First-principles data

Compound & Symmetry & System & Functional & Ionization potential (IP) [eV] & measured \\
\hline
MgP$_{2}$SnS$_{6}$ & C2, no. 5 & isolated sheet, layer count 2 & r2SCAN+rVV10 & 5.77 & - \\
NaBiS2 & Fdd2 & (010) surface, 8.8 Å film & PBE+D3(BJ) & 5.00 & - \\
GeSiCSn(11-20) & P3m1, no. 156 & 3.7 Å thick layer & LDA & 4.99 & - \\
wurtzite cadmium(II) telluride(11-20) & - & 11.7 Å thick layer & revPBE+D3(BJ) & 4.94 & CdTe (F-43m): ionisation energy = 5.7 eV \\
wurtzite gallium monoarsenide(11-20) & - & 6.0 Å thick layer & HSE06@PBE & 5.68 & GaAs (phase not stated): ionisation energy = 5.47 eV (photothreshold) \\
diamond cubic elemental silicon(001) & - & slab thickness 20.5 Å, H-passivated & HSE06@PBE & 5.15 & - \\
zinc-blende aluminium antimonide(110) & - & 10.9 Å thick layer & HSE06+D3(BJ) & 5.27 & ionisation energy = 5.22 eV (single crystal, (110) face, 2e+17 carriers per cm³, 300 K, p-type, photoemission threshold) \\
Ba2LaNbO6 & C2/m & (010) surface, 6.1 Å film & PBEsol & 4.66 & - \\
brucite MgH2O2 & P-3m1 & sheet, 2 layers & PBE+D3(BJ) & 4.49 & - \\
GaAlNP & P3m1 & (11-20) surface, 6.9 Å film & r²SCAN & 5.48 & - \\
BiSbSe$_{2}$Te & R3m, no. 160 & isolated sheet, 1-layer & PBE & 5.57 & - \\
Al$_{6}$As$_{5}$P(10-10) & P31m, no. 157 & 6.0 Å thick layer & PBE & 5.49 & - \\